RPBE run on substitutional Mn on Al sites at the IrAl(110)/TaN(0001) interface (WC-type TaN, Ta-terminated), one solute per 1.14 nm² of interface, lattice-matched at 9:16 surface cells with a 5.9° twist, mismatch strain of -0.4% and -4.2% taken up by TaN (remark: not checked against measurements; an idealized interface, with no sites tried inside the TaN) finished: lowest segregation energy, referenced to a substitutional site in bulk IrAl (negative values favour segregation) = 0.02 eV